Within r²SCAN ΔSCF on r²SCAN+rVV10 geometries, a surface Al atom (bonded to 4 O, and to O of the adsorbate; 2.4 Å below the adsorbate-free surface's top heavy atom) beside reacted CO2 (turned into CHO3 (with OH from the slab, on Al)) on OH-terminated amorphous Al2O3 (7.2 OH nm⁻²) (surface concentration Γ = 0.90 nm⁻²) (remark: one small patch, and a learned potential made the glass; the surface is metastable, as it has a lower form; other products may be lower) is found to have a ΔBE(Al 2p3/2) vs. the substrate peak of 1.10 eV, an initial-state component of the Al 2p3/2 binding energy shift with respect to the substrate line of 0.90 eV and a final-state term of ΔE_B(Al 2p3/2) relative to the substrate peak of 0.20 eV.